{"formula": "LaTiTaO6", "sg": "P-31m", "case": "(11-22) surface", "xc": "r²SCAN", "surface energy [J/m2]": 1.0}
{"formula": "Mg₂BeB₅", "sg": "R-3m, #166", "case": "(0001) face", "xc": "r²SCAN", "surface energy [J/m2]": 1.0}
{"formula": "rhombohedral LaNiO₃", "case": "(10-17) face", "xc": "r²SCAN", "surface energy [J/m2]": 1.5}
{"formula": "Be₁₀AlCl₃F₂₀", "sg": "C2, #5", "case": "(011) face", "xc": "r²SCAN", "surface energy [J/m2]": 0.2}
{"formula": "Zn₄PSeSCl", "sg": "Pmmn, #59", "case": "(001) face", "xc": "r²SCAN", "surface energy [J/m2]": 0.0}
{"formula": "PdGa5Al3O14", "sg": "R3", "case": "(21-34) surface", "xc": "r²SCAN", "remark": "may be polar", "surface energy [J/m2]": 1.4}
{"formula": "Ba₂SrSiO₅", "sg": "I4/mcm, #140", "case": "(101) face", "xc": "r²SCAN", "surface energy [J/m2]": 0.7}
{"formula": "Al₂W₃N₆", "sg": "P6₃/mcm, #193", "case": "(0001) face", "xc": "r²SCAN", "surface energy [J/m2]": 2.5}
{"formula": "In₃Se₂", "sg": "R-3m, #166", "case": "(0001) face", "xc": "r2SCAN+rVV10", "surface energy [J/m2]": 0.3}
{"formula": "TiSnO₃", "sg": "R3m, #160", "case": "(11-20) face", "xc": "r²SCAN", "surface energy [J/m2]": 0.6}
{"formula": "Rb₄NaVWO₄F₈", "sg": "P2₁/m, #11", "case": "(001) face", "xc": "r2SCAN+rVV10", "surface energy [J/m2]": 0.3}
{"formula": "CoNi", "sg": "Pmma", "case": "(100) surface", "xc": "r²SCAN", "surface energy [J/m2]": 2.3}
{"formula": "Na₂Li₄Au₃Sn₃", "sg": "P3m1, #156", "case": "(0001) face", "xc": "r2SCAN+rVV10", "surface energy [J/m2]": 0.4}
{"formula": "Sc₂AsS", "sg": "P4/nmm, #129", "case": "(110) face", "xc": "r²SCAN", "surface energy [J/m2]": 0.6}
{"formula": "TiAl2", "sg": "Cmmm", "case": "(010) surface", "xc": "r²SCAN", "surface energy [J/m2]": 1.9}
{"formula": "Pb₂Bi₂Cu₂O₄TeSe", "sg": "P4mm, #99", "case": "(001) face", "xc": "r2SCAN+rVV10", "surface energy [J/m2]": 0.2}